tantalum carbide (Fm-3m), indium replacing carbon (In_C), Δμ_i ≤ 0 and vacancy E_f ≥ 0 as the only bounds on the rich limits, no limits from other compounds by PBEsol on r²SCAN geometries (remark: not checked against measurements) -> heat of solution of bulk indium at the Ta-rich limit 7.71 eV, heat of solution of bulk indium at the C-rich limit 8.14 eV
Al3Ru2 (I4/mmm), V_Al–C complex, most favorable of the nonequivalent Al sites, C surrounded by 4 Ru and 1 Al, counting the cost of creating the vacancy, C supplied by CH4 with H2 evolution, Al chemical potential from its elemental phase by r²SCAN (remark: not checked against measurements) -> solution energy E_sol excluding zero-point energy 4.10 eV, ZPE-corrected solution energy 3.53 eV
dimolybdenum carbide (Pbcn), V_C–Cl complex, chlorine absorbed from gaseous Cl2 at a site bordered by 6 Mo, counting the cost of creating the vacancy by moving one C to its elemental phase by RPBE on rescaled r²SCAN geometries (remark: not checked against measurements) -> solution energy E_sol excluding zero-point energy 4.81 eV, solution energy including r2SCAN zero-point energy 4.86 eV
vanadium nitride (P-6m2), palladium replacing vanadium (Pd_V) by PBEsol on r²SCAN geometries (remark: not checked against measurements) -> solution energy of Pd relative to bulk Pd and bulk V 5.40 eV
divanadium nitride (P-31m), tin replacing nitrogen (Sn_N), most favorable crystallographically distinct site, rich conditions limited only by the pure elements or spontaneous vacancies, no other intermetallics or compounds included by RPBE on r²SCAN geometries (remark: not checked against measurements) -> heat of solution of bulk tin at the V-rich limit 5.85 eV, heat of solution of bulk tin at the N-rich limit 8.40 eV
single interstitial Ti atom in a-Si4O5N2, defect charge +3, E_F at mid-gap, mean over cells (lowest-energy site in each) by PBEsol on r²SCAN geometries (remark: not checked against measurements; a learned potential made the glass) -> solution energy relative to bulk Ti 3.91 eV, E_sol (ref. free Ti atom) -1.92 eV
an extra Nb atom in hydrogenated amorphous silicon nitride (SiN:H) with 20% H, charge +1, Fermi level at mid-gap, mean over cells' lowest sites by PBEsol on r²SCAN geometries (remark: not checked against measurements; the glass is a bond-switching model) -> solution energy relative to bulk Nb 1.39 eV, E_sol (ref. free Nb atom) -6.31 eV
vanadium aluminum carbide (P63/mmc), interstitial nitrogen (N_i), most favorable position, N surrounded by 3 Al and 2 V atoms, supplied by NH3 decomposition with H2 evolution by PBEsol on rescaled r²SCAN geometries (remark: not checked against measurements) -> solution energy E_sol excluding zero-point energy 0.41 eV, solution energy including r2SCAN zero-point energy 0.01 eV